PBE0-D3(BJ)//ωB97X-D3(BJ) predicts that the reactant complex (RC) of the protolysis MoI<sub>4</sub>(g) + CH<sub>3</sub>OH(g) → Mo(CH<sub>3</sub>O)I<sub>3</sub>(g) + HI(g) (total spin 1) (remark: not checked against measurements) has an enthalpy change from the free reactants at 298 K of -55.0 kJ mol⁻¹.

PW6B95-D3(BJ)//ωB97X-D3(BJ) (ωB97X-V for some structures) predicts that the precursor complex in the gas-phase ligand metathesis of WHBr<sub>4</sub> with BH<sub>3</sub> giving WH<sub>2</sub>Br<sub>3</sub> and BH<sub>2</sub>Br (S = 1/2) (remark: not checked against measurements; strong spin-orbit coupling is left out) has an enthalpy change from the free reactants at 298 K of -109.3 kJ mol⁻¹.

PW6B95-D3(BJ)//ωB97X-D3(BJ) predicts that the product complex (PC) for Hf(CH<sub>3</sub>O)<sub>3</sub>F + HF → Hf(CH<sub>3</sub>O)<sub>2</sub>F<sub>2</sub> + CH<sub>3</sub>OH (protolysis, gas phase) (S = 0) (remark: not checked against measurements) has an enthalpy change from the free reactants at 298 K of -103.8 kJ mol⁻¹.

PW6B95-D3(BJ)//ωB97X-D3(BJ) predicts that the reactant complex of the gas-phase abstraction Si(OCH3)4 + Br → Si(OCH2)(OCH3)3 + HBr (doublet) (remark: not checked against measurements) has an enthalpy change from the free reactants at 298 K of -15.7 kJ mol⁻¹.

PBE0-D3(BJ)//ωB97X-D3(BJ) gives the reactant complex (RC) of the protolysis BCl<sub>3</sub>(g) + CH<sub>3</sub>CH<sub>2</sub>OH(g) → BCl<sub>2</sub>OCH<sub>2</sub>CH<sub>3</sub>(g) + HCl(g) (S = 0) (remark: not checked against measurements) an enthalpy change from the free reactants at 298 K of -54.1 kJ mol⁻¹.

PBE0-D3(BJ)//ωB97X-D3(BJ) gives the RC of the gas-phase abstraction step H + Sc(N(CH<sub>3</sub>)<sub>2</sub>)3 → H<sub>2</sub> + Sc(CH<sub>3</sub>NCH<sub>2</sub>)(N(CH<sub>3</sub>)<sub>2</sub>)2 (S = 1/2) (remark: not checked against measurements) an enthalpy change from the free reactants at 298 K of -92.9 kJ mol⁻¹.

PW6B95-D3(BJ)//ωB97X-D3(BJ) predicts that an intermediate of the gas-phase silylation Mo(CH2CHCH2)Cp(CO)2 + Si2Cl6 → Mo(SiCl3)Cp(CO)2 + SiCl3CH2CHCH2 (singlet, whose only reacting bonds are the old Mo-C and the new Mo-Si, off the path) (remark: not checked against measurements) has an enthalpy change from the free reactants at 298 K of 60.5 kJ mol⁻¹.

PW6B95-D3(BJ)//ωB97X-D3(BJ) predicts that the reactant complex of the gas-phase ligand exchange Sc(C2H5)Cl2 + Zn(C2H5)2 → Sc(C2H5)2Cl + Zn(C2H5)Cl (singlet) (remark: not checked against measurements) has an enthalpy change from the free reactants at 298 K of -126.4 kJ mol⁻¹.

r2SCAN-D4//ωB97X-D3(BJ) gives the reactant complex of the gas-phase oxidative addition NbCp(CO)3 + CH3CH2I → Nb(C2H5)CpI(CO)3 (singlet) (remark: not checked against measurements) an enthalpy change from the free reactants at 298 K of -105.2 kJ mol⁻¹.

r2SCAN-D4//ωB97X-D3(BJ) gives a reaction intermediate of Ti(CH<sub>3</sub>)Cl<sub>3</sub> + AlI<sub>3</sub> → Ti(CH<sub>3</sub>)Cl<sub>2</sub>I + AlClI<sub>2</sub> (ligand exchange, gas phase) (spin multiplicity 1, containing both the breaking and the forming bonds) (remark: not checked against measurements) an enthalpy change from the free reactants at 298 K of -49.5 kJ mol⁻¹.

r2SCAN-D4//ωB97X-D3(BJ) gives the reactant complex of the gas-phase protolysis ZrF4 + CH3CH(CH3)OH → Zr(CH3CH(CH3)O)F3 + HF (singlet) (remark: not checked against measurements) an enthalpy change from the free reactants at 298 K of -86.9 kJ mol⁻¹.

r2SCAN-D4//ωB97X-D3(BJ) gives the reactant complex of the gas-phase protolysis WH2Cp2 + CH3C(O)OH → WH2(CH3C(O)O)Cp + CpH (S = 0) (remark: not checked against measurements) an enthalpy change from the free reactants at 298 K of -38.4 kJ mol⁻¹.

PBE0-D3(BJ)//ωB97X-D3(BJ) gives the product complex of the gas-phase protolysis RuOF4 + (CH3)2NNH2 → RuO(CH3N(CH3)NH)F3 + HF (S = 0) (remark: not checked against measurements) an enthalpy change from the free reactants at 298 K of -143.2 kJ mol⁻¹.

r2SCAN-D4//ωB97X-D3(BJ) predicts that the reactant-side complex in the gas-phase protolytic ligand exchange MoF<sub>5</sub> + (CH<sub>3</sub>)<sub>3</sub>CNH<sub>2</sub> → Mo((CH<sub>3</sub>)<sub>3</sub>CNH)F<sub>4</sub> + HF (S = 1/2) (remark: not checked against measurements) has an enthalpy change from the free reactants at 298 K of -150.3 kJ mol⁻¹.

PW6B95-D3(BJ)//ωB97X-D3(BJ) predicts that the product complex of the gas-phase abstraction B(CH3)3 + NH2 → B(CH2)(CH3)2 + NH3 (doublet) (remark: not checked against measurements) has an enthalpy change from the free reactants at 298 K of -82.6 kJ mol⁻¹.

r2SCAN-D4//ωB97X-D3(BJ) predicts that the reactant complex of the gas-phase abstraction Ir(EtCp)(CO)2 + Cl → Ir(cyclo[C(CH2CH2)CHCHCHCH])(CO)2 + HCl (S = 1/2) (remark: not checked against measurements) has an enthalpy change from the free reactants at 298 K of -144.1 kJ mol⁻¹.

ωB97M-V//ωB97X-D3(BJ) gives the reactant complex of the gas-phase ligand exchange SiH(CH3)2(N(CH3)2) + BH3 → SiH2(CH3)(N(CH3)2) + BH2CH3 (S = 0) (remark: not checked against measurements) an enthalpy change from the free reactants at 298 K of -141.7 kJ mol⁻¹.

r2SCAN-D4//ωB97X-D3(BJ) gives the product complex of the gas-phase ligand exchange Rh(Me-amd)(CO)2 + GeH4 → RhH(CO)2 + GeH3N(C(CH3)(NCH3))(CH3) (singlet; Me-amd: N,N'-dimethylacetamidinate) (remark: not checked against measurements) an enthalpy change from the free reactants at 298 K of -2.8 kJ mol⁻¹.

ωB97M-V//ωB97X-D3(BJ) gives the product complex of the gas-phase ligand exchange TaH2I3 + AlH3 → TaH3I2 + AlH2I (singlet) (remark: not checked against measurements) an enthalpy change from the free reactants at 298 K of -169.6 kJ mol⁻¹.

PW6B95-D3(BJ)//ωB97X-D3(BJ) predicts that the reactant complex (RC) of the protolysis Ru(OH)F<sub>4</sub>(g) + H<sub>2</sub>O(g) → Ru(OH)<sub>2</sub>F<sub>3</sub>(g) + HF(g) (spin quartet) (remark: not checked against measurements) has an enthalpy change from the free reactants at 298 K of -111.2 kJ mol⁻¹.

ωB97M-V//ωB97X-D3(BJ) predicts that the reactant complex (RC) for the abstraction MoCl<sub>4</sub>(g) + GeH<sub>3</sub>(g) → MoCl<sub>3</sub>(g) + GeH<sub>3</sub>Cl(g) (spin quartet) (remark: not checked against measurements) has an enthalpy change from the free reactants at 298 K of -46.9 kJ mol⁻¹.

PW6B95-D3(BJ)//ωB97X-D3(BJ) predicts that the reactant complex of the gas-phase reaction MoCp2 + Si(OH)(NH2)3 → MoH(OSi(NH2)3)Cp2 (triplet; second reactant: a molecular model of a silanol on nitride; surface modeled: silicon nitride) (remark: not checked against measurements) has an enthalpy change from the free reactants at 298 K of -29.2 kJ mol⁻¹.

PW6B95-D3(BJ)//ωB97X-D3(BJ) predicts that the product adduct in the gas-phase ligand-exchange reaction of RuHCl<sub>3</sub> with SiH<sub>4</sub> to give RuH<sub>2</sub>Cl<sub>2</sub> and SiH<sub>3</sub>Cl (S = 0) (remark: not checked against measurements; a ground state's spin is unsure) has an enthalpy change from the free reactants at 298 K of -129.1 kJ mol⁻¹.

r2SCAN-D4//ωB97X-D3(BJ) gives an intermediate of the gas-phase protolysis Si(CH3)3(N(CH3)2) + HBr → SiBr(CH3)3 + HN(CH3)2 (singlet spin state, no reacting bonds other than Si–N (old) and H–N (new)) (remark: not checked against measurements) an enthalpy change from the free reactants at 298 K of -72.2 kJ mol⁻¹.

PW6B95-D3(BJ)//ωB97X-D3(BJ) gives an intermediate of the gas-phase insertion RhCl3 + GeH2 → Rh(GeH2Cl)Cl2 (singlet, with both the old and the new bonds) (remark: not checked against measurements; a ground state's spin is unsure) an enthalpy change from the free reactants at 298 K of -320.3 kJ mol⁻¹.

r2SCAN-D4//ωB97X-D3(BJ) gives the reactant complex of the gas-phase ligand exchange Ru(acac)3 + BH3 → RuH(acac)2 + BH2OC(CH3)(CHC(CH3)(O)) (doublet; acac: acetylacetonate) (remark: not checked against measurements) an enthalpy change from the free reactants at 298 K of -74.1 kJ mol⁻¹.

ωB97M-V//ωB97X-D3(BJ) predicts that the reactant complex of the gas-phase silylation Cu(iPr-amd) + SiHCl3 → Cu(SiCl3) + HiPr-amd (singlet; HiPr-amd: N,N'-diisopropylacetamidine, iPr-amd: N,N'-diisopropylacetamidinate) (remark: not checked against measurements) has an enthalpy change from the free reactants at 298 K of -82.1 kJ mol⁻¹.

ωB97M-V//ωB97X-D3(BJ) predicts that the reactant complex of the gas-phase protolysis WCl5 + CH3C(O)OH → W(CH3C(O)O)Cl4 + HCl (doublet) (remark: not checked against measurements; strong spin-orbit coupling is left out) has an enthalpy change from the free reactants at 298 K of -95.7 kJ mol⁻¹.

PBE0-D3(BJ)//ωB97X-D3(BJ) predicts that an intermediate of the gas-phase ligand exchange Ni(CH2CHCH2)Cp + SiH2I2 → NiCpI + SiH2ICH2CHCH2 (singlet, whose only reacting bonds are the old Ni-C and the new Ni-I) (remark: not checked against measurements) has an enthalpy change from the free reactants at 298 K of 22.9 kJ mol⁻¹.

r2SCAN-D4//ωB97X-D3(BJ) predicts that an intermediate of the gas-phase abstraction NiCl2 + GeH3 → NiCl + GeH3Cl (doublet, old and new bonds both present) (remark: not checked against measurements) has an enthalpy change from the free reactants at 298 K of -128.5 kJ mol⁻¹.

PBE0-D3(BJ)//ωB97X-D3(BJ) predicts that the reactant complex of the gas-phase protolysis MoH2Cp2 + CH3CH2OH → MoH(CH3CH2O)Cp2 + H2 (S = 0) (remark: not checked against measurements) has an enthalpy change from the free reactants at 298 K of -31.1 kJ mol⁻¹.

ωB97M-V//ωB97X-D3(BJ) gives the reactant complex of the gas-phase oxidative addition Rh(EtCp) + H2S → RhH(EtCp)(SH) (triplet) (remark: not checked against measurements) an enthalpy change from the free reactants at 298 K of -94.7 kJ mol⁻¹.